Computed values

- SrAl4O7 (C2/c), As substituting for O (site 1 of 4), 1 in 28: r²SCAN lattice constant a 13.42 Å, lattice constant b 9.167 Å, lattice constant c 5.508 Å, mean distance from the doped site to its 2 nearest neighbours 2.292 Å, change in volume per atom 4.029 %
- Br4ClCs2In (#107): HSE06 calculated band gap 3.93 eV
- In3PtSc4 (#123), neutral scandium vacancy defect (12-fold site), 32-atom simulation cell: PBEsol density of states within about 0.4 eV of the Fermi level 0.805 states/eV per atom
- Cu3Ga2Pd4 (#164): PBEsol (remark: without LO-TO splitting) highest zone-center phonon 224 cm⁻¹
- Rh3Sn (#139), (100)-oriented surface, 4.0 Å slab: r2SCAN+rVV10 work function 4.76 eV
- Ag2HgS3SeSi (#8), (010)-oriented surface, 11.8 Å slab: PBEsol ionization energy 5.91 eV
- PtTe4Ti (#164): rVV10 density of states within about 0.4 eV of the Fermi level 0.580 states/eV per atom
- BaPt (P63/mmc): SCAN+rVV10 calculated band gap 0.00 eV
- C5Ta2WZr2 (#8), hafnium-on-zirconium substitution (site 2 of 2), substituted fraction x = 1/6: MS0 (remark: doubtful: it includes the strain energy of another functional's geometry) substitution energy -0.11 eV
- Cd4HgSeTe4 (#8), (010)-oriented surface, 4.5 Å slab: LDA ionization energy 5.48 eV
- InPd3 (#221), lithium-on-indium substitution, substituted fraction x = 1/8: r²SCAN substitution energy 1.03 eV
- Ba2CaFeO6 (#225): HSE06 calculated band gap 0.00 eV
- Ba2F6Pb (#71), (001)-oriented surface, 19.2 Å slab: HSE06 electron affinity 0.47 eV
- Br6CdCsY (#149): PBEsol bulk modulus 12 GPa
- O6TiZr2 (#136), (001)-oriented surface, 14.1 Å slab: HISS electron affinity 1.35 eV
- Ca2Ga2O5 (#46), zinc-on-gallium substitution (6-fold site), substituted fraction x = 1/8: r²SCAN (remark: doubtful: the moment doesn't fit the electron count, so bands are partly filled on this k-mesh) net spin moment of the cell 0.778 μB, largest spin moment on one atom 0.122 μB